Task: estimate the HSE06+D3(BJ) result for a neutral zirconium-on-titanium antisite defect in Zr$_{2}$TiS$_{6}$ (P$\bar{3}$m1) (36-atom supercell, referenced to the pure elements) (remark: doubtful: it includes the strain energy of another functional's geometry).
Answer: defect formation energy -1.22 eV

Task: estimate the PBEsol result for a neutral manganese-on-nickel antisite defect (site 1 of 5) in VMnNi$_{14}$ (P4/mmm) (32-atom supercell, referenced to the pure elements).
Answer: defect formation energy -0.38 eV

Task: estimate the LDA result for a neutral tungsten-on-molybdenum antisite defect in WMoSSe$_{3}$ (P2$_{1}$/m) (24-atom supercell, referenced to the pure elements) (remark: doubtful: it includes the strain energy of another functional's geometry).
Answer: defect formation energy 0.42 eV

Task: estimate the PBEsol result for a neutral iron vacancy (site 2 of 2) in MgFe$_{2}$ (P6$_{3}$/mmc) (magnesium-rich, 36 atoms/cell).
Answer: defect formation energy 1.65 eV

Q: What does r2SCAN+D3(BJ) give for a neutral interstitial hydrogen atom in CaSb$_{2}$O$_{4}$ (C2/m) (28-atom supercell, referenced to the pure elements) (remark: doubtful)?
A: The defect formation energy is 1.29 eV.

Q: What does PBEsol give for a neutral sulfur vacancy (site 3 of 3) in Cd$_{2}$Zn$_{4}$S$_{3}$Se$_{3}$ (P3m1) (48-atom supercell, referenced to the pure elements)?
A: The defect formation energy is 3.59 eV.

Task: estimate the r2SCAN+SOC result for a neutral iridium self-interstitial in SrIrIn$_{2}$Ga$_{2}$ (Pmma) (24-atom supercell, referenced to the pure elements) (remark: doubtful: it includes the strain energy of another functional's geometry).
Answer: defect formation energy 0.50 eV

Task: estimate the PBEsol result for a neutral Sb vacancy (site 1 of 2) in Sc4Sb3Te (Cmmm) (32-atom cell, from the pure elements).
Answer: defect formation energy 3.20 eV